gas-phase reaction SnCl4 + HF → SnFCl3 + HCl / PBE0-D3(BJ) (remark: not checked against measurements) / heat of reaction at 298 K (ΔH, negative if exothermic) 35.5 kJ/mol / ΔS_rxn at 298 K and 1 bar 15 J/(mol K)
reaction Ti(CH3CH(CH3)O)3N* → Ti(CH3CH(CH3)O)3* + N* on N/Ti-terminated TiN(100) / harmonic transition-state theory on rev-vdW-DF2 (remark: this method missed its lab check on barriers; the saddle has no imaginary mode on a rigid slab) / log10 k_f(200 °C) in s⁻¹ -11.7 / log10 k_f(300 °C) in s⁻¹ -7.3 / log10 k_f(400 °C) in s⁻¹ -4.2
isolated system of one neutral yttrium atom and one neutral technetium atom, lowest state found, impact parameter b = 0, vs. E_cm / scalar-relativistic MP2 (remark: not checked against measurements) / r_min at 100 eV 1.119 angstrom / r_min at 300 eV 0.903 angstrom / r_min at 3000 eV 0.4702 angstrom
(111) surface of silicon with every outermost atom terminated by a single hydrogen atom, etch step (*Si)GeHCl2 + HF(g) + H2O(g) → *SiH + GeHCl2F(g) + H2O(g) (HF breaking the last Ge-Si back bond, with H2O as the proton's relay), A_cell = 1.15 nm² / transition-state theory on RPBE//r2SCAN+rVV10 (remark: r2SCAN+rVV10 missed its lab check on barriers) / log10 of the rate constant in s⁻¹ for passage from the adsorbed state through the TS at 25 °C -25.8 / log10 of the rate constant in s⁻¹ for passage from the adsorbed state through the TS at 250 °C -10.1
α-quartz SiO2 [P3221], vacancy on the O sublattice, charge +1, spin 1/2, about C1 symmetry, nucleus: Si with 3 O at 1.62 Å, with the most spin / DFT-HSE06 (remark: this charge is never the stable one; the isotropic part lacks core polarization) / ²⁹Si principal hyperfine coupling constant (smallest in magnitude) -1112 MHz / middle principal silicon-29 HFC value by magnitude -1113 MHz / largest-magnitude principal component of A(²⁹Si) -1286 MHz
Sc-doped polar orthorhombic HfO2 (Pca2₁) with Sc on 6.25% of cation sites and charge-compensating vacancies on 1.56% of O sites, (001) film, +1% biaxial strain, Hf30Sc2O63 SQS cell, single domain, axis 1 = long axis, axis 3 ∥ P (fluorite reference) / r2SCAN+rVV10 / clamped-ion contribution to the piezoelectric constant e33 0.57 C/m² / e33 − e33^(0), with e33^(0) the clamped-ion term -2.10 C/m² / clamped-ion elastic stiffness constant c33 439 GPa
cubic Dy2O3 [Ia-3], Cu interstitial / DFT-HSE06 / nearest-neighbour Cu–O distance, charge state +3 2.08 angstrom / nearest-neighbour Cu–O distance, charge state +2 2.00 angstrom / nearest-neighbour Cu–O distance, charge state +1 1.91 angstrom / nearest-neighbour Cu–O distance, charge state -1 2.10 angstrom
aqueous-phase scission of the silicon–oxygen bond in Si(OH)3-OSi(OSiH3)3 (a molecular model for SiO2) by HF, with 3 extra explicit water molecules and 1 M etchant, via an associative route / LC-ωPBE-D3(BJ)/SMD//B3LYP-D4 (remark: this method missed its lab check) / maximum Gibbs energy rise from the reactants or any minimum to a later transition state at 25 °C 63.4 kJ/mol / log10 of the reaction rate per bond in 1/s from the Eyring equation at 25 °C with 1 M etchant 1.7
T-phase (P42/nmc) ZrO2 (001) film with 2 layers of metal ions and vacuum on both sides, top and bottom surfaces each with 2 H2O added per 26 Å², Miller indices of the 3.6 × 3.6 × 5.2 Å cell / r2SCAN+rVV10 (remark: not checked against measurements; the film left that phase as it relaxed, and what it became depends on the search) / average bond length d_avg in cation layer 1 from the surface (mean of both sides of the slab) 2.181 angstrom
anatase-phase TiO2 with 2 Ti replaced by Sb and 2 O replaced by N in a cell of 8 formula units, lowest arrangement found, stress-free, space group Pmm2, the ideal anatase cell's axes a ≤ b, single domain at 0 K and fixed strain / DFT (LDA) (remark: the same calculation in r2SCAN+rVV10 missed its lab check; functionals disagree over twofold along one direction; functionals disagree on whether it's polar; the cell is polar, so this may be a frozen ferroelectric's response) / directionally averaged static relative permittivity ε_r 43.8 / static relative permittivity along the a axis 40.7 / static κ along the b axis 70.6 / c-axis static dielectric constant 20.2
amorphous-phase Al2O3, θ(F) = 7.2 nm⁻², ligand transfer F* + HCl → Cl* + HF, which hands Cl to a top Al atom (originally bonded to 2 O and 2 F), 1.11 nm² slab cell / r2SCAN+rVV10 (remark: one patch of a glass that a learned potential made; the surface is metastable, as it has a lower form) / r(Cl-Al) at the TS, bond formed 2.42 angstrom / r(H-F) at the TS, bond formed 1.18 angstrom / H-Cl separation at the saddle point (bond broken in the reaction) 1.53 angstrom / F-Al separation at the saddle point (bond broken in the reaction) 1.80 angstrom / lower bound on the imaginary frequency of the transition state 321 cm-1
t-Hf0.5Zr0.5O2:Mg (P42/nmc) with 3.12% Mg on the cation sublattice and 1.56% charge-compensating V_O on the O sublattice, stress-free, Zr16Hf15MgO63 SQS supercell, one configuration / r2SCAN+rVV10 (remark: the cell is held, and may deform if free) / effective phonon frequency of the polar modes 172 cm-1
Ca-doped polar orthorhombic ZrO2 (Pca2₁) with Ca on 3.12% of cation sites and charge-compensating vacancies on 1.56% of O sites, (111) film, +2% biaxial strain, Zr31CaO63 SQS cell, single domain, axis 1 = long axis, axis 3 ∥ P (fluorite reference) / DFT-PBEsol (remark: not checked against measurements) / effective piezoelectric coefficient d33,f of a clamped film along the film normal 1.06 pm/V
gaseous RhCl(CO)⁺, doublet, cation of: carbonylchlororhodium / PBE0-D3(BJ)//ωB97X-D3(BJ) / electronic spin-state splitting E_quartet − E_doublet 0.31 eV
reaction 1/2 [RuF5]2(g) + 5/3 SiH3CH3(g) → Ru(s) + 5/3 SiF3CH3(g) + 5/2 H2(g) / r2SCAN+rVV10//rev-vdW-DF2 (remark: this method missed its lab check, putting depositions too far uphill) / ΔE_elec of reaction -10.26 eV / reaction free energy ΔG(T = 200 °C, p_i = 1 bar for each gas) -11.39 eV / reaction free energy ΔG(T = 300 °C, p_i = 1 bar for each gas) -11.61 eV / reaction free energy ΔG(T = 400 °C, p_i = 1 bar for each gas) -11.83 eV
amorphous InGaZnO4 quenched at 270 K/ps, O atom (bonded to 3 In and 1 Zn; 3.32 Å from the defect) at an O vacancy holding two H (charge 0; as two H on metals; the missing O was bonded to 2 In and 2 Ga; nearest metals Ga at 1.8 Å, In at 2.1 Å, Ga at 2.4 Å, In at 2.5 Å and In at 3.6 Å) / DFT-r2SCAN (remark: such values missed their lab check; a learned potential made the glass) / ¹⁷O C_Q 1.81 MHz / EFG asymmetry parameter η 0.87
acid–base equilibrium [FeF(H2O)5]²⁺ ⇌ H⁺ + [FeF(OH)(H2O)4]⁺ in aqueous medium / ωB97M-V/C-PCM//B3LYP-D4 with no outer waters and a literature proton hydration energy (remark: the same calculation in ωB97M-V/SMD missed its lab check) / −log₁₀ K_a (T = 25 °C) -8.9
Si2ON2 [Cmc21], Se on O's site / DFT-r2SCAN (remark: this charge state isn't settled) / nearest-neighbour Se–Si distance, charge state -2 2.42 angstrom / Se off-site displacement, q = -2 1.76 angstrom
Ruddlesden-Popper Sr3Ti2O7 in which La occupies 1 of the Sr sites and Sc occupies 1 of the Ti sites in each 2-formula-unit cell, lowest arrangement found, stress-free, space group P1, the ideal Ruddlesden-Popper cell's axes a ≤ b / PBEsol on r2SCAN+rVV10 geometries (remark: this method missed its lab check) / optical relative permittivity parallel to a 5.18 / ion-clamped dielectric constant along b 5.18 / electronic (ion-clamped) permittivity along c 4.97
isolated system of one neutral nitrogen atom and one neutral phosphorus atom, for the lowest-energy unrestricted determinant found / scalar-relativistic r2SCAN / S² expectation value at an internuclear distance of 0.35 Å 2.01 / S² expectation value at an internuclear distance of 0.4 Å 2.01 / S² expectation value at an internuclear distance of 0.45 Å 2.01 / S² expectation value at an internuclear distance of 0.5 Å 2.01 / S² expectation value at an internuclear distance of 0.6 Å 2.01 / S² expectation value at an internuclear distance of 0.7 Å 2.01
wurtzite-type AlN with boron substituted on 16.7% of the cation sites, (0001) film with ε_xx = ε_yy = 0% in the film plane, one Al40B8N48 SQS supercell, all dipoles reversed together via the layered hexagonal structure / DFT-r2SCAN (remark: not checked against measurements) / polarization switching barrier 359.0 meV per formula unit / energy of the switched state relative to the initial state, with the dopant sites unchanged 1.5 meV per formula unit
clean amorphous HfO2 surface, etch step CH3Cl(g) → CH3 (on 1 O) + Cl (on 1 Hf) (CH3Cl breaking its C-Cl bond), 1.19 nm² slab cell / transition-state theory on r2SCAN+rVV10 (remark: not checked against measurements; one patch of a glass that a learned potential made) / log10 of the rate per vacant site in s⁻¹ for barrier crossing from the gas phase, 1 Torr and 250 °C -1.1 / log10 of the rate per vacant site in s⁻¹ for barrier crossing from the gas phase, 1 Torr and 600 °C 0.2 / lg(k/s⁻¹) at 25 °C, reactant already adsorbed -9.2 / lg(k/s⁻¹) at 250 °C, reactant already adsorbed 0.0 / lg(k/s⁻¹) at 600 °C, reactant already adsorbed 5.0
one Ag atom on free-standing pristine monolayer 1H-MoSe2, where it lands / r2SCAN+rVV10 (remark: this method missed its lab check) / magnitude of z relative to the sheet midplane 3.73 angstrom
ZrO2 in the tetragonal P42/nmc phase with 12.5% scandium and 12.5% niobium substitution on the cation sublattice, stress-free, Zr24Sc4Nb4O64 SQS supercell, one configuration / DFT-PBEsol (remark: the same calculation in r2SCAN+rVV10 missed its lab check) / energy above the polar orthorhombic phase (Pca2_1) 25.5 meV per formula unit